Calculations on TiV4Mn5 (P4/mmm) with r2SCAN meta-GGA yield a real part of the dielectric function at 633 nm of 4.8 and a dielectric loss factor ε″ at 633 nm wavelength of 18. With r2SCAN meta-GGA, we obtain for Sr2MgAl2 (Immm) a real part of the dielectric function at 633 nm of -7.7 and a dielectric loss factor ε″ at 633 nm wavelength of 11. With r2SCAN meta-GGA, we obtain for the titanium tin antimonide Ti₆Sn₂Sb (P-62m) a real part of the dielectric function at 633 nm of -0.72 and a dielectric loss factor ε″ at 633 nm wavelength of 13. With r2SCAN meta-GGA, we obtain for Cu₂SSe₂Sn (Cmc2₁) a real part of the dielectric function at 633 nm of 6.6 and a dielectric loss factor ε″ at 633 nm wavelength of 9.4. Calculations on CaAg₂GaAl intermetallic (Imm2) with r2SCAN meta-GGA yield a real part of the dielectric function at 633 nm of -8.2 and a dielectric loss factor ε″ at 633 nm wavelength of 16. With r2SCAN meta-GGA, we obtain for Hf3Zr3Sn2 (Pmmm) a real part of the dielectric function at 633 nm of -4.7 and a dielectric loss factor ε″ at 633 nm wavelength of 13. Calculations on the scandium titanium carbide Sc₂Ti₂C₃ (C2/m) with r2SCAN meta-GGA yield a real part of the dielectric function at 633 nm of 4.1 and a dielectric loss factor ε″ at 633 nm wavelength of 13. Calculations on PS₂TeY₄ (P2/m) with r2SCAN meta-GGA yield a real part of the dielectric function at 633 nm of -1.3 and a dielectric loss factor ε″ at 633 nm wavelength of 5.5.